According to r2SCAN+D3(BJ)-ATM, a (001)-oriented monoclinic BaTiO3 surface (C2/m, #12) (12.1 Å film) has an ionization potential of 6.34 eV. At the PBEsol level, cubic MgIn5O8 (F-43m, #216) shows a density of states within about 0.4 eV of the Fermi level of 0.078 states/eV per atom. According to PBEsol, a (100)-oriented tetragonal MgHfZn surface (P4/nmm, #129) (6.4 Å film) has a work function of 3.63 eV. According to PBEsol, a neutral vacancy on the lithium sublattice (V_{Li}) in tetragonal Li4NpO5 (I4/m, #87) (30-atom cell) has a theoretical widest gap near the Fermi level of 1.152 eV and a theoretical gap between filled and empty levels of 0.000 eV. At the PBEsol level, a (100)-oriented orthorhombic InAl2As3 surface (Cmc2_1, #36) (12.3 Å film) shows a surface energy of 0.70 J/m². At the HISS level, a silver atom occupying an indium lattice site (Ag_{In}) in orthorhombic ScPtIn2 (Cmcm, #63) (1 in 16) shows a density of states within about 0.4 eV of the Fermi level of 0.286 states/eV per atom. According to r2SCAN+rVV10+SOC, a hafnium atom occupying an yttrium lattice site (Hf_{Y}) (site 3 of 3) in monoclinic Y5ScN6 (C2/m, #12) (1 in 15) (remark: doubtful) has a substitution energy of -0.73 eV. At the HSE06 level, a (11-20)-oriented trigonal Hf2PdNi3Al2 surface (P3m1, #156) (4.1 Å film) shows a theoretical band gap of 0.00 eV. According to r²SCAN, a scandium atom occupying a lead lattice site (Sc_{Pb}) in plattnerite (PbO2) (1 in 8) (remark: doubtful) has a net spin moment of the cell of 0.929 μB and a largest spin moment on one atom of 0.134 μB. According to HSE06, RbAgBr3 (I4/m) has a theoretical band gap of 0.00 eV. According to LDA, a (11-20)-oriented hexagonal HfPdNiAl surface (P-6m2, #187) (8.3 Å film) has a work function of 4.35 eV. At the PBEsol level, tetragonal Mn2AlZn (P4/mmm, #123) shows a density of states within about 0.4 eV of the Fermi level of 0.631 states/eV per atom, a spin polarisation near the Fermi level of -28.13 %, a largest spin moment on one atom of 2.571 μB and an energy of mixing from MnAl and MnZn in the P4/mmm structure of -2.589 meV/atom. At the LDA level, a (100)-oriented orthorhombic ScNiSn surface (Pnma, #62) (6.6 Å film) (remark: doubtful: it includes the strain energy of another functional's geometry) shows a surface energy of 1.87 J/m². According to HSE06, a (001)-oriented cubic CoAsTe surface (P2_13, #198) (14.8 Å film) has an electron affinity of 4.37 eV. At the r2SCAN+D3(BJ) level, a sheet of ZrSn2Se6 (P-31m) (1 layer) shows a formation energy of -0.67 eV per atom. According to PBEsol, the (110) surface of Sc2RuSn (P4/mmm) (4.5 Å film) has a density of states within about 0.2 eV of the Fermi level of 0.715 states/eV per atom.